DFT results

Fe13 Si3 (Pm-3m, No. 221), neutral Si monovacancy (V_Si), 32-atom cell
functional: HISS
D(E) averaged from about 0.4 eV below to about 0.4 eV above EF: 0.244 states/eV per atom
spin polarization near the Fermi level: -9.41 %
net magnetic moment of the simulation cell (spin only): 69.83 μB
highest spin magnetic moment among all atomic sites: 3.166 μB

Ag1 Bi6 Pt1 (R-3, No. 148), neutral Ag monovacancy (V_Ag), 32-atom cell
functional: r2SCAN
D(E) averaged from about 0.4 eV below to about 0.4 eV above EF: 0.493 states/eV per atom

NiAs-type SnCu, substitutional Re impurity at the Sn site, on 1 of 16 sublattice sites
functional: r2SCAN
D(E) averaged from about 0.4 eV below to about 0.4 eV above EF: 0.395 states/eV per atom

D019 MoCo3, substitutional Ni impurity at the Mo site (Ni_Mo), 1 in 6
functional: LDA (VWN)
D(E) averaged from about 0.4 eV below to about 0.4 eV above EF: 1.193 states/eV per atom
spin polarization near the Fermi level: -9.68 %
net magnetic moment of the simulation cell (spin only): 9.253 μB
highest spin magnetic moment among all atomic sites: 0.782 μB

Nb2MoVS8 (P-6m2)
functional: TASK
D(E) averaged from about 0.4 eV below to about 0.4 eV above EF: 0.200 states/eV per atom
spin polarization near the Fermi level: -43.36 %
highest spin magnetic moment among all atomic sites: 1.295 μB

Co3 Fe2 Ni4 Pt3 (P-1, No. 2)
functional: HSE06
D(E) averaged from about 0.4 eV below to about 0.4 eV above EF: 0.337 states/eV per atom
spin polarization near the Fermi level: -32.86 %
highest spin magnetic moment among all atomic sites: 3.451 μB

CrB-type scandium monosilicide, Na-on-Sc substitution, 1 in 14
functional: r2SCAN
D(E) averaged from about 0.4 eV below to about 0.4 eV above EF: 0.481 states/eV per atom

Co4 Ga3 Mn1 (Pmmm, No. 47)
functional: r2SCAN
remark: doubtful
D(E) averaged from about 0.4 eV below to about 0.4 eV above EF: 0.457 states/eV per atom
spin polarization near the Fermi level: 33.24 %
highest spin magnetic moment among all atomic sites: 3.413 μB

infinite-layer SrCuO2
functional: mBEEF
D(E) averaged from about 0.4 eV below to about 0.4 eV above EF: 0.179 states/eV per atom

Al3 Hf1 Sc1 Zr1 (Imm2, No. 44)
functional: r2SCAN
D(E) averaged from about 0.4 eV below to about 0.4 eV above EF: 0.695 states/eV per atom
ΔH_mix relative to ScZr2Al3 (Imma) and ScHf2Al3 (Imma): -0.053 meV atom⁻¹

Al2 Fe3 Ge1 (P6_3/mmc, No. 194)
functional: PBEsol
D(E) averaged from about 0.4 eV below to about 0.4 eV above EF: 0.610 states/eV per atom
spin polarization near the Fermi level: -40.65 %
polycrystalline shear modulus in the Voigt-Reuss-Hill approximation: 74.98 GPa
modulus of elasticity (Hill average): 197.4 GPa
stiffness matrix element C11: 307.3 GPa
stiffness matrix element C12: 120.7 GPa

As3 Se1 Te4 Y8 (R-3m, No. 166), neutral As monovacancy (V_As), 32-atom cell
functional: LDA
D(E) averaged from about 0.4 eV below to about 0.4 eV above EF: 0.451 states/eV per atom